Within DFT (PBEsol), the (10-10) facet of actinium nitride (AcN) [P63mc] (11.0 Å film) is found to have a surface formation energy of 0.8 J/m2.
Within PW91, the (010) facet of NbLaBa2O6 [C2/m] (6.1 Å film) (remark: doubtful: it includes the strain energy of another functional's geometry) is found to have a surface formation energy of 0.8 J/m2.
The (10-10) facet of TiSiC2 [P63mc] (11.2 Å film) was studied in MACE-MPA-0 (machine-learned potential), where its surface formation energy equals 1.9 J/m2.
Within PET-MAD-S 1.6 (machine-learned potential), the (010) facet of AlGaInAs3 [Imm2] (4.2 Å film) is found to have a surface formation energy of 0.6 J/m2.
Within DFT-LDA, the (11-20) facet of AlGaIn2N4 [P3m1] (8.4 Å film) (remark: doubtful: it includes the strain energy of another functional's geometry) is found to have a surface formation energy of 1.5 J/m2.
The (110) surface of VFe2Al [Fm-3m] (6.0 Å film) was studied in DFT (PBEsol) (remark: doubtful), where its surface formation energy equals 3.1 J/m2.
Within r2SCAN meta-GGA, the (100) facet of ordered Ta0.5Nb0.5N [Imm2] (7.4 Å film) (remark: doubtful: it includes the strain energy of another functional's geometry) is found to have a surface formation energy of 3.3 J/m2.
The (10-10) facet of Ni3Mo2P [P63/mmc] (4.1 Å film) was studied in DFT-LDA (remark: doubtful: it includes the strain energy of another functional's geometry), where its surface formation energy equals 3.1 J/m2.
Within DFT-LDA, the (100) surface of AgNiIn [I4mm] (9.4 Å film) is found to have a surface formation energy of 1.5 J/m2.
The (010) facet of Ga3AsBi2 [Imm2] (6.5 Å film) was studied in PET-MAD-S 1.6 (machine-learned potential), where its surface formation energy equals 0.4 J/m2.
The (101) facet of GaNaTe2 [I4/mcm] (15.5 Å film) was studied in DFT (PBEsol), where its surface formation energy equals 0.4 J/m2.
Within r2SCAN+D3(BJ)-ATM, the (100) surface of InGa2As3 [Imm2] (8.2 Å film) is found to have a surface formation energy of 0.7 J/m2.
The (010) facet of ZnHg2Te3 [Imm2] (13.3 Å film) was studied in DFT-LDA, where its surface formation energy equals 0.3 J/m2.
The (010) surface of HfWO4 [Cmmm] (3.5 Å film) was studied in DFT (PBE), where its surface formation energy equals 1.0 J/m2.
Within DFT (PBEsol), the (100) facet of NbTaN [P4/nmm] (6.2 Å film) is found to have a surface formation energy of 2.7 J/m2.
The (100) facet of Ti5ZrN6 [C2/m] (19.2 Å film) was studied in DFT (PBEsol), where its surface formation energy equals 1.8 J/m2.